With HSE06, we obtain for a nearest-neighbor V_In–W_In pair in bixbyite In2O3 [Ia-3, No. 206] (charge +1, spin 1/2, on the In site with 6 O at a mean 2.18 Å and the In site with 6 O at a mean 2.19 Å, about C1 symmetry, nucleus: In with 6 O at 2.13 to 2.22 Å, 4.15 Å from the atom with the most spin) (remark: this charge is never the stable one; the isotropic part lacks core polarization) an isotropic part of the ¹¹⁵In hyperfine interaction of -17.6 MHz and an anisotropic ¹¹⁵In hyperfine interaction constant b (A∥ = a + 2b) of 0.71 MHz.
Calculations on a nearest-neighbor Ni_i–In_Si pair in Si-I (charge 0, spin 1/2, about Cs symmetry, nucleus: In with 4 Si at 2.48 to 2.68 Å and 1 Ni at 2.53 Å, part of the defect, 2.53 Å from the atom with the most spin) with PBEsol on HSE06 geometries (remark: the isotropic part lacks core polarization) yield an isotropic part of the ¹¹⁵In hyperfine interaction of -1.75 MHz and an anisotropic ¹¹⁵In hyperfine interaction constant b (A∥ = a + 2b) of 48.9 MHz.
Calculations on a nearest-neighbor W_In–Li_Zn pair in InGaZnO4 [P2/m, No. 10] (Ga and Zn ordered in rows, charge 0, spin 1, on the In site with 6 O at a mean 2.19 Å, about C1 symmetry, nucleus: In with 6 O at 2.15 to 2.25 Å, 3.3 Å from the atom with the most spin) with DD-PBE0 on HSE06 geometries (remark: sensitive to the k-mesh; the isotropic part lacks core polarization) yield an isotropic part of the ¹¹⁵In hyperfine interaction of 290 MHz and an anisotropic ¹¹⁵In hyperfine interaction constant b (A∥ = a + 2b) of 3.11 MHz.
Calculations on In on Ga's site next to a vacancy of N in wurtzite GaN [P63mc] (charge +2, spin 1/2, about Cs symmetry, nucleus: In with 3 N at 2.10 to 2.11 Å, part of the defect and with the most spin) with PBEsol on HSE06 geometries (remark: the isotropic part lacks core polarization) yield an isotropic part of the ¹¹⁵In hyperfine interaction of 656 MHz and an anisotropic ¹¹⁵In hyperfine interaction constant b (A∥ = a + 2b) of 84.0 MHz.
With r2SCAN on HSE06 geometries, we obtain for P_In in zinc-blende InP [F-43m, No. 216] (charge +1, spin 1/2, about C3v symmetry, nucleus: In with 4 P at 2.56 to 2.57 Å, 10.51 Å from the atom with the most spin, mean of 3 alike) (remark: its structure isn't quite that of the measured centre; the isotropic part lacks core polarization; in a test radical the isotropic part was over 25% off the all-electron value) an isotropic part of the ¹¹⁵In hyperfine interaction of 27.5 MHz and an anisotropic ¹¹⁵In hyperfine interaction constant b (A∥ = a + 2b) of 1.09 MHz.
With HSE06, we obtain for a nearest-neighbor In_Ga–Fe_Ga pair in β-Ga2O3 (charge +1, spin 2, on the Ga site with 6 O at a mean 2.00 Å and the Ga site with 6 O at a mean 2.00 Å, about C1 symmetry, nucleus: In with 6 O at 2.06 to 2.21 Å, part of the defect, 3.12 Å from the atom with the most spin) (remark: the ground state is unsure; the isotropic part lacks core polarization) an isotropic part of the ¹¹⁵In hyperfine interaction of 18.5 MHz and an anisotropic ¹¹⁵In hyperfine interaction constant b (A∥ = a + 2b) of 1.14 MHz.
With DD-PBE0 on HSE06 geometries, we obtain for In on Ge's site next to a vacancy of Ge in diamond-cubic Ge [Fd-3m] (at the measured lattice, charge -2, spin 1/2, about C2h symmetry, nucleus: In with 6 Ge at 2.83 to 2.86 Å, part of the defect, 2.85 Å from the atom with the most spin) (remark: probably depends on the cell's size; sensitive to the k-mesh; the isotropic part lacks core polarization) an isotropic part of the ¹¹⁵In hyperfine interaction of -143 MHz and an anisotropic ¹¹⁵In hyperfine interaction constant b (A∥ = a + 2b) of -0.72 MHz.